Simulation summary

With MEAM (force field), we obtain for monoclinic NiCu$_9$ [No. 8] (-3% uniaxial strain along [001], other dimensions held) a ΔE vs. the undeformed cell of 7.271 meV per atom and a uniaxial tensile stress (negative in compression) of -6.855 GPa.
Calculations on Pd3Co4Ni [Pm] with DFT-PBEsol yield a cell volume per atom of 12.2 Å^3/atom.
With WC, we obtain for Ti4Cu3 [I4/mmm] (remark: doubtful: it includes the strain energy of another functional's geometry) an E$_{form}$ of -0.12 eV per atom.
With MACE-MPA-0 (machine-learned potential), we obtain for tetragonal Cu$_2$CoCl$_4$ [No. 121] a lowest zone-center optical phonon frequency (negative if imaginary) of 47.37 1/cm.
With SevenNet-l3i5 (machine-learned potential), we obtain for orthorhombic BaSrRhH$_5$ [No. 44] a cell volume per atom of 15.2 Å^3/atom.
Calculations on LiZrRhSi [F-43m] with WC yield a lowest zone-center optical phonon frequency (negative if imaginary) of 207.0 1/cm.
With PBEsol+DMFT, we obtain for tetragonal Mn$_3$FeAl$_4$ [No. 123] a largest long-lived d-shell local moment in the paramagnetic state of 2.107 μB and a max. d-shell μ$_{inst}$ of 2.653 μB.
Calculations on MnPd2In [Fm-3m] (+1% biaxial strain in the (001) plane) with HISS yield a magnetic moment per atom of 1.18 μ_B/atom.
Calculations on orthorhombic TaTi$_3$C$_2$Ge$_2$ [No. 25] (+0.8% uniaxial strain along [001]) with DFT-r2SCAN yield a ΔE vs. the undeformed cell of 0.643 meV per atom and a uniaxial tensile stress (negative in compression) of 1.986 GPa.
Calculations on monoclinic Sn$_2$AsTeSe$_3$ [No. 5] with SevenNet-0 (machine-learned potential) yield a lowest zone-center optical phonon frequency (negative if imaginary) of -64.46 1/cm.
Calculations on tetragonal InGaPSb [No. 115] with mBEEF yield an E$_{form}$ of -0.21 eV per atom.
Calculations on monoclinic Na$_5$AgAs$_2$S$_8$ [No. 6] (+1.5% uniaxial strain along [010]) with DFT-r2SCAN yield an a-axis length of 6.799 Å, a unit-cell edge length b of 8.218 Å, a length of lattice vector c of 7.411 Å, a mass per unit volume of 2.523 g/cc, an average nearest-neighbor distance ⟨d$_{NN}$⟩ of 2.364 Å and a shortest bond length from Na to its first coordination sphere of 2.688 Å.